Relaxed structures from a DFT study of a Si dangling bond (backed by three Si) near the interface of SiO2 on Si0.75Ge0.25(001) strained to Si

They can include metastable forms and reference structures, such as a clean host or a free molecule. Learned potentials proposed many of the starting structures, and made any amorphous part.

A reaction's end (Ge20H6O69Si113, charge +1, net moment 1 μB), relaxed in r2SCAN:
208
Lattice="10.8886 0 0 0 10.8886 0 0.5327 0.1803 30.2467" pbc="T T T"
O 2.817 8.198 0.129
O 8.332 2.708 0.227
Si 4.406 4.129 0.638
Si 1.678 7.092 0.577
Si 3.923 9.324 0.616
Si 1.293 1.274 0.708
Si 7.243 1.581 0.743
H 8.272 8.15 0.699
Si 9.452 3.76 0.828
Si 7.094 6.973 0.771
Si 9.398 9.343 0.752
Si 2.81 5.411 1.843
Si 2.827 0.031 1.968
Si 5.672 2.761 2.044
Si 8.309 5.426 2.041
Si 0.149 8.18 1.983
Si 5.503 8.184 1.978
Si 8.287 10.896 2.102
Si 0.064 2.606 2.167
Si 4.213 1.393 3.319
Si 1.505 4.065 3.317
Si 4.165 6.748 3.302
Si 9.678 6.819 3.364
Si 6.885 9.512 3.379
Si 1.486 9.555 3.368
Si 9.637 1.285 3.533
Si 6.972 4.089 3.453
Si 2.877 2.75 4.712
Ge 0.131 5.406 4.744
Si 2.858 8.162 4.688
Si 8.298 8.176 4.723
Si 8.315 2.725 4.813
Ge 5.526 5.433 4.767
Ge 5.517 10.885 4.759
Ge 0.127 10.812 4.855
Ge 1.516 6.82 6.144
Si 4.166 9.492 6.142
Ge 1.524 1.391 6.158
Ge 6.927 1.372 6.185
Si 4.182 4.062 6.171
Si 9.663 4.058 6.184
Ge 6.942 6.829 6.156
Si 9.61 9.469 6.203
Si 2.86 5.434 7.55
Si 8.304 5.422 7.53
Si 10.997 8.144 7.547
Si 5.545 8.186 7.537
Si 2.852 10.868 7.534
Si 5.547 2.737 7.553
Si 11.017 2.722 7.562
Si 8.292 10.868 7.563
Si 4.185 1.37 8.883
Si 9.638 1.364 8.921
Si 1.51 4.06 8.908
Si 6.949 4.07 8.902
Si 4.2 6.822 8.913
Si 9.648 6.78 8.896
Si 1.482 9.507 8.89
Si 6.913 9.522 8.911
Si 8.293 8.152 10.233
Si 2.882 2.731 10.28
Si 8.3 2.738 10.299
Ge 5.571 5.428 10.292
Ge 11.002 5.396 10.285
Si 2.85 8.193 10.282
Ge 5.524 10.902 10.282
Ge 10.998 10.855 10.299
Ge 1.532 1.365 11.69
Ge 6.891 1.411 11.711
Si 4.218 4.062 11.701
Si 9.653 4.056 11.715
Ge 1.513 6.787 11.682
Ge 6.972 6.821 11.706
Si 9.596 9.467 11.651
Si 4.163 9.559 11.693
Si 10.936 8.1 13.015
Si 5.555 8.229 13.006
Si 8.224 10.819 12.992
Si 11.038 2.712 13.058
Si 2.911 5.428 13.076
Si 8.333 5.425 13.107
Si 2.858 10.898 13.144
Si 5.537 2.779 13.169
Si 9.603 1.283 14.259
Si 1.418 9.426 14.324
Si 1.554 4.054 14.416
Si 4.267 6.881 14.382
Si 6.88 9.524 14.435
Si 6.974 4.131 14.516
Si 9.646 6.797 14.506
Si 4.184 1.417 14.567
Si 10.897 10.75 15.595
Si 8.374 2.648 15.71
Si 2.806 8.157 15.709
Ge 11.09 5.41 15.826
Si 8.275 8.22 15.81
Ge 5.77 5.74 15.854
Ge 5.581 10.917 15.91
Si 3.027 2.972 15.952
O 1.073 0.896 16.292
Si 10.077 3.616 16.99
Si 4.208 4.601 17.093
Si 1.814 6.575 17.133
Si 3.955 9.616 17.098
Si 9.42 9.757 17.108
Si 7.298 1.162 17.163
Si 0.812 2.004 17.447
O 2.32 2.622 17.45
Ge 6.94 7.186 17.505
O 3.026 5.604 17.657
O 8.368 10.904 17.658
H 3.023 10.545 17.796
H 9.644 3.985 18.349
O 5.017 3.978 18.359
O 1.107 7.221 18.447
O 9.994 8.971 18.428
O 6.803 2.013 18.464
Si 5.343 8.579 18.615
O 11.205 1.201 18.762
Si 6.322 3.414 19.119
O 7.549 4.483 19.149
O 9.595 6.421 19.194
Si 10.634 7.678 19.18
Si 8.013 6.035 19.382
O 5.939 9.872 19.457
O 4.76 7.546 19.76
Si 10.925 1.245 20.35
O 5.853 3.133 20.623
O 9.334 1.19 20.714
O 11.041 8.145 20.674
O 0.675 2.62 20.878
O 4.651 0.814 21.017
O 7.745 6.346 20.967
Si 5.641 10.431 20.956
O 0.705 10.79 20.978
O 3.26 2.997 21.244
Si 4.561 7.692 21.366
Si 4.716 2.367 21.472
O 1.585 4.989 21.626
Si 10.936 9.453 21.62
O 7.04 10.912 21.581
O 3.035 7.291 21.716
Si 8.597 0.273 21.841
Si 1.777 3.368 21.782
O 4.93 9.22 21.777
O 9.356 9.732 21.879
O 5.517 6.695 22.197
Si 7.013 6.135 22.402
Si 2.333 6.092 22.541
O 6.99 4.579 22.873
O 5.209 2.549 23.008
O 0.79 9.178 23.022
O 8.746 0.998 23.273
O 1.507 2.845 23.286
O 3.485 5.266 23.33
O 7.699 6.997 23.594
O 1.36 6.705 23.672
Si 6.207 3.526 23.833
H 1.965 3.259 24.024
Si 0.67 8.069 24.184
O 10.028 7.736 24.488
Si 8.097 1.241 24.72
O 7.214 2.595 24.687
O 5.342 4.386 24.905
Si 3.928 5.152 24.866
Si 8.579 7.241 24.925
O 7.196 10.834 25.146
O 2.746 4.26 25.54
O 1.347 8.625 25.53
O 4.057 6.605 25.552
O 8.691 5.837 25.75
O 9.324 1.467 25.756
O 7.974 8.397 25.899
O 5.454 8.851 25.94
H 2.86 10.608 26.005
Si 6.897 9.582 26.135
O 0.76 2.742 26.378
Si 4.554 7.691 26.64
Si 2.174 9.47 26.624
Si 2.045 3.607 26.833
Si 10.158 2.289 26.855
O 9.348 3.651 27.225
Si 8.972 5.234 27.22
O 3.267 8.443 27.279
O 3.138 2.656 27.549
O 6.932 10.199 27.645
O 5.341 4.174 27.668
O 1.646 4.797 27.843
O 5.4 6.864 27.77
O 1.159 10.051 27.759
O 10.202 6.069 27.898
O 5.373 1.468 27.99
O 10.377 1.258 28.104
O 7.635 5.445 28.111
Si 4.58 2.852 28.241
Si 6.041 5.486 28.329
Si 6.161 0.244 28.711
Si 0.581 5.563 28.775
Si 11.057 10.83 28.753
O 9.957 9.784 29.375
O 1.375 6.771 29.501
O 5.119 10.204 29.542
O 7.237 0.934 29.697
O 4.404 3.168 29.828
H 2.349 2.353 29.923
O 10.894 4.515 29.858
O 5.79 5.404 29.955
O 0.91 0.34 30.147

A reaction's end (Ge20H6O69Si113, charge +1, net moment 1 μB), relaxed in r2SCAN:
208
Lattice="10.8886 0 0 0 10.8886 0 0.5327 0.1803 30.2467" pbc="T T T"
O 2.814 8.201 0.141
O 8.323 2.716 0.243
Si 7.098 7.01 0.404
Si 4.416 4.114 0.631
Si 1.672 7.094 0.57
Si 3.954 9.3 0.63
Si 1.304 1.312 0.726
Si 7.239 1.585 0.748
Si 9.411 3.807 0.848
H 8.282 8.206 0.783
Si 9.372 9.332 0.774
Si 2.817 5.412 1.841
Si 5.58 8.113 1.913
Si 2.837 0.035 1.973
Si 8.215 5.525 1.957
Si 0.146 8.186 1.991
Si 8.281 0.014 2.12
Si 5.679 2.772 2.065
Si 10.922 2.621 2.179
Si 4.215 1.398 3.322
Si 1.5 4.07 3.307
Si 4.182 6.777 3.268
Si 9.649 6.8 3.323
Si 6.854 9.498 3.346
Si 6.997 4.131 3.422
Si 1.49 9.559 3.358
Si 9.616 1.303 3.54
Si 2.872 2.757 4.714
Ge 0.119 5.422 4.727
Si 2.862 8.163 4.685
Si 8.292 8.18 4.701
Si 8.298 2.75 4.821
Ge 5.519 5.442 4.751
Ge 5.525 10.884 4.755
Ge 0.121 10.817 4.85
Ge 1.517 1.393 6.15
Ge 1.509 6.824 6.129
Ge 6.938 6.835 6.137
Si 4.166 9.5 6.132
Ge 6.919 1.379 6.178
Si 4.183 4.074 6.158
Si 9.666 4.07 6.174
Si 9.601 9.469 6.184
Si 2.855 5.441 7.547
Si 8.301 5.431 7.528
Si 10.993 8.149 7.543
Si 5.543 8.191 7.536
Si 2.849 10.87 7.536
Si 5.54 2.746 7.554
Si 11.012 2.728 7.564
Si 8.287 10.873 7.559
Si 4.179 1.378 8.877
Si 9.634 1.367 8.914
Si 1.51 4.064 8.902
Si 6.946 4.077 8.895
Si 4.197 6.826 8.906
Si 9.642 6.79 8.89
Si 1.477 9.51 8.884
Si 6.913 9.525 8.905
Si 8.288 8.155 10.242
Si 2.877 2.734 10.288
Si 8.294 2.742 10.302
Ge 5.569 5.434 10.297
Ge 10.999 5.401 10.285
Si 2.845 8.195 10.286
Ge 5.52 10.906 10.283
Ge 10.995 10.859 10.302
Ge 1.528 1.366 11.69
Ge 6.885 1.414 11.71
Si 4.217 4.066 11.701
Si 9.65 4.059 11.712
Ge 1.51 6.788 11.682
Ge 6.969 6.823 11.709
Si 9.594 9.472 11.652
Si 4.16 9.562 11.69
Si 10.932 8.101 13.021
Si 5.55 8.232 13.014
Si 8.219 10.821 12.997
Si 11.033 2.714 13.065
Si 2.908 5.428 13.083
Si 8.33 5.425 13.114
Si 2.854 10.9 13.15
Si 5.534 2.781 13.177
Si 9.597 1.286 14.261
Si 1.416 9.426 14.326
Si 1.551 4.053 14.42
Si 4.263 6.881 14.386
Si 6.877 9.525 14.44
Si 6.972 4.132 14.52
Si 9.643 6.797 14.511
Si 4.181 1.417 14.57
Si 10.893 10.751 15.598
Si 8.372 2.648 15.72
Si 2.801 8.156 15.714
Ge 11.088 5.408 15.832
Si 8.27 8.219 15.818
Ge 5.767 5.741 15.86
Ge 5.576 10.916 15.918
Si 3.024 2.971 15.96
O 1.069 0.904 16.284
Si 10.074 3.617 16.999
Si 4.207 4.6 17.101
Si 1.812 6.574 17.138
Si 3.95 9.614 17.103
Si 9.419 9.757 17.114
Si 7.295 1.161 17.171
Si 0.808 2.002 17.451
O 2.317 2.619 17.455
Ge 6.936 7.183 17.513
O 3.023 5.602 17.66
O 8.364 10.902 17.661
H 3.015 10.542 17.798
O 5.016 3.976 18.365
H 9.643 3.984 18.359
O 1.104 7.22 18.449
O 9.993 8.968 18.431
O 6.8 2.012 18.468
Si 5.333 8.571 18.623
O 11.197 1.189 18.755
Si 6.319 3.411 19.128
O 7.546 4.481 19.152
O 9.592 6.418 19.189
Si 10.632 7.675 19.186
Si 8.012 6.031 19.389
O 5.926 9.867 19.458
O 4.748 7.536 19.76
Si 10.926 1.235 20.348
O 5.851 3.124 20.629
O 9.337 1.179 20.712
O 11.04 8.139 20.677
O 0.682 2.611 20.864
O 4.657 0.802 21.035
O 7.747 6.346 20.97
Si 5.642 10.416 20.965
O 0.714 10.781 20.967
O 3.263 2.982 21.252
Si 4.556 7.673 21.372
Si 4.719 2.357 21.486
O 1.585 4.976 21.619
Si 10.949 9.449 21.625
O 7.049 10.887 21.573
O 3.031 7.276 21.723
Si 8.602 0.264 21.844
Si 1.777 3.356 21.781
O 4.934 9.2 21.781
O 9.372 9.73 21.892
O 5.511 6.666 22.188
Si 7.014 6.125 22.407
Si 2.324 6.076 22.547
O 7.007 4.567 22.868
O 5.218 2.547 23.018
O 0.821 9.174 23.014
O 8.734 1.002 23.267
O 1.493 2.831 23.281
O 3.467 5.245 23.34
O 7.685 6.999 23.594
O 1.337 6.69 23.662
Si 6.219 3.525 23.84
H 1.95 3.23 24.028
Si 0.668 8.066 24.176
O 10.012 7.771 24.448
Si 8.096 1.231 24.724
O 7.218 2.591 24.698
O 5.358 4.403 24.896
Si 3.929 5.144 24.874
Si 8.582 7.247 24.916
O 7.194 10.824 25.143
O 4.044 6.61 25.533
O 1.344 8.602 25.526
O 2.773 4.234 25.564
O 9.334 1.443 25.745
O 8.732 5.839 25.721
O 7.972 8.389 25.9
O 5.453 8.847 25.94
H 2.845 10.595 25.991
Si 6.896 9.576 26.142
O 0.774 2.715 26.346
Si 4.548 7.685 26.633
Si 2.165 9.459 26.619
Si 10.173 2.272 26.836
Si 2.04 3.586 26.843
O 9.376 3.64 27.187
Si 8.973 5.214 27.191
O 3.263 8.438 27.275
O 3.102 2.624 27.592
O 6.935 10.2 27.647
O 5.27 4.165 27.652
O 1.141 10.033 27.742
O 1.611 4.779 27.837
O 5.385 6.843 27.751
O 10.176 6.056 27.909
O 5.366 1.453 27.975
O 7.594 5.353 28.019
O 10.386 1.258 28.095
Si 4.562 2.826 28.247
Si 6.02 5.459 28.299
Si 6.157 0.239 28.714
Si 0.561 5.556 28.781
Si 11.082 10.844 28.755
O 9.984 9.823 29.41
O 1.373 6.764 29.495
O 5.115 10.204 29.548
O 7.223 0.945 29.702
O 4.437 3.124 29.841
O 10.887 4.519 29.879
O 5.784 5.372 29.926
H 2.367 2.47 30.022
O 1.004 0.387 30.09

A reaction's end (Ge20H6O69Si113, charge +1, net moment 1 μB), relaxed in HSE06:
208
Lattice="10.8886 0 0 0 10.8886 0 0.5327 0.1803 30.2467" pbc="T T T"
O 2.827 8.186 0.153
O 8.331 2.707 0.253
Si 1.688 7.083 0.595
Si 3.929 9.313 0.637
Si 1.283 1.236 0.718
Si 4.408 4.138 0.65
H 8.287 8.155 0.735
Si 7.244 1.579 0.757
Si 9.456 3.752 0.846
Si 7.113 6.978 0.8
Si 9.421 9.358 0.756
Si 2.823 5.415 1.866
Si 5.668 2.756 2.049
Si 0.154 8.173 1.992
Si 5.51 8.181 1.998
Si 2.82 10.898 1.984
Si 8.318 5.416 2.061
Si 8.292 10.895 2.11
Si 0.078 2.598 2.17
Si 4.208 1.387 3.321
Si 1.513 4.06 3.322
Si 4.172 6.749 3.319
Si 9.681 6.817 3.371
Si 1.487 9.54 3.383
Si 6.894 9.51 3.386
Si 9.643 1.284 3.536
Si 6.97 4.081 3.459
Si 2.881 2.745 4.716
Ge 0.135 5.4 4.746
Si 2.862 8.156 4.701
Si 8.302 8.174 4.728
Si 8.319 2.721 4.814
Ge 5.529 5.427 4.776
Ge 5.518 10.882 4.76
Ge 0.127 10.807 4.861
Ge 1.518 6.812 6.15
Si 4.169 9.49 6.146
Ge 1.526 1.387 6.162
Ge 6.929 1.368 6.185
Si 4.183 4.056 6.176
Si 9.664 4.054 6.184
Ge 6.946 6.826 6.161
Si 9.61 9.464 6.207
Si 8.308 5.417 7.53
Si 10.998 8.14 7.546
Si 5.546 8.184 7.538
Si 2.856 10.863 7.535
Si 5.549 2.734 7.552
Si 11.016 2.72 7.562
Si 2.862 5.427 7.553
Si 8.292 10.864 7.563
Si 4.187 1.369 8.879
Si 9.637 1.363 8.916
Si 1.51 4.056 8.905
Si 6.951 4.066 8.897
Si 4.2 6.82 8.91
Si 9.648 6.779 8.892
Si 1.483 9.503 8.885
Si 6.915 9.519 8.909
Si 8.294 8.148 10.227
Si 2.883 2.728 10.273
Si 8.299 2.735 10.293
Ge 5.572 5.426 10.284
Ge 11.003 5.395 10.279
Si 2.849 8.191 10.275
Ge 5.526 10.9 10.277
Ge 10.998 10.851 10.29
Si 9.597 9.465 11.641
Ge 1.533 1.361 11.68
Ge 6.891 1.41 11.709
Si 4.217 4.059 11.69
Si 9.65 4.054 11.704
Ge 1.513 6.787 11.679
Ge 6.971 6.819 11.698
Si 4.159 9.558 11.683
Si 11.036 2.712 13.041
Si 10.934 8.103 13.007
Si 5.55 8.228 12.992
Si 8.227 10.812 12.982
Si 2.914 5.424 13.065
Si 8.331 5.422 13.094
Si 2.857 10.895 13.134
Si 5.532 2.779 13.16
Si 9.608 1.282 14.241
Si 1.418 9.428 14.317
Si 1.552 4.05 14.395
Si 4.264 6.88 14.368
Si 6.874 9.52 14.418
Si 6.97 4.132 14.499
Si 9.639 6.798 14.489
Si 4.178 1.415 14.554
Si 10.892 10.75 15.582
Si 8.372 2.646 15.68
Si 2.807 8.154 15.696
Ge 11.089 5.41 15.794
Ge 5.769 5.743 15.839
Si 8.258 8.211 15.793
Si 3.014 2.969 15.934
Ge 5.578 10.914 15.893
O 1.056 0.879 16.313
Si 10.07 3.62 16.954
Si 7.298 1.165 17.137
Si 4.2 4.598 17.07
Si 1.81 6.57 17.111
Si 3.958 9.612 17.087
Si 9.405 9.751 17.075
Si 0.8 2.013 17.44
O 2.307 2.626 17.427
Ge 6.933 7.183 17.502
O 3.02 5.6 17.632
O 8.364 10.905 17.625
H 3.023 10.54 17.777
O 5.019 3.978 18.329
H 9.623 4.005 18.303
O 6.806 2.025 18.43
O 1.093 7.212 18.419
O 9.987 8.959 18.385
Si 5.338 8.582 18.616
O 11.191 1.253 18.775
Si 6.318 3.416 19.096
O 7.543 4.485 19.142
O 9.589 6.428 19.192
Si 10.629 7.681 19.154
Si 8.012 6.032 19.381
O 5.927 9.878 19.454
O 4.763 7.556 19.766
Si 10.917 1.274 20.362
O 5.837 3.129 20.594
O 11.043 8.171 20.636
O 9.331 1.216 20.734
O 0.667 2.639 20.906
O 4.643 0.817 21.012
O 7.75 6.333 20.967
Si 5.636 10.439 20.95
O 0.696 10.81 20.968
O 3.254 3.003 21.247
Si 4.572 7.703 21.371
Si 4.71 2.371 21.457
Si 10.928 9.467 21.593
O 7.037 10.922 21.567
O 1.59 4.997 21.66
O 3.052 7.291 21.723
Si 8.592 0.276 21.837
Si 1.78 3.377 21.8
O 4.929 9.233 21.777
O 9.348 9.736 21.844
O 5.541 6.725 22.205
Si 7.027 6.142 22.406
Si 2.343 6.107 22.559
O 6.977 4.59 22.882
O 5.213 2.555 22.988
O 0.769 9.186 22.997
O 8.74 0.964 23.285
O 1.523 2.845 23.301
O 3.492 5.286 23.35
O 7.737 6.989 23.594
O 1.375 6.739 23.68
Si 6.2 3.523 23.826
H 1.966 3.266 24.041
Si 0.675 8.101 24.179
O 10.045 7.756 24.517
Si 8.091 1.237 24.723
O 7.211 2.588 24.667
O 5.329 4.357 24.911
Si 3.93 5.145 24.881
Si 8.595 7.252 24.934
O 7.186 10.843 25.17
O 2.736 4.265 25.549
O 1.363 8.691 25.503
O 4.077 6.587 25.576
O 9.317 1.481 25.755
O 8.71 5.857 25.769
O 7.97 8.408 25.893
O 5.455 8.844 25.964
Si 6.891 9.586 26.15
H 2.888 10.636 26.059
O 0.761 2.736 26.388
Si 2.183 9.487 26.634
Si 4.556 7.682 26.659
Si 2.04 3.607 26.84
Si 10.156 2.288 26.857
O 9.357 3.656 27.227
Si 8.978 5.238 27.233
O 3.258 8.432 27.275
O 3.14 2.668 27.556
O 5.351 4.169 27.692
O 6.918 10.205 27.658
O 5.394 6.859 27.794
O 1.162 10.046 27.775
O 1.631 4.789 27.851
O 10.201 6.066 27.929
O 5.357 1.471 28.035
O 10.373 1.243 28.095
O 7.635 5.446 28.114
Si 4.573 2.861 28.264
Si 6.046 5.484 28.347
Si 6.157 0.245 28.734
Si 0.581 5.555 28.795
Si 11.043 10.818 28.754
O 9.948 9.765 29.374
O 1.389 6.749 29.525
O 5.13 10.2 29.573
O 7.238 0.933 29.712
O 4.37 3.198 29.841
H 2.367 2.27 29.911
O 10.895 4.512 29.879
O 5.805 5.402 29.971
O 0.859 0.321 30.174
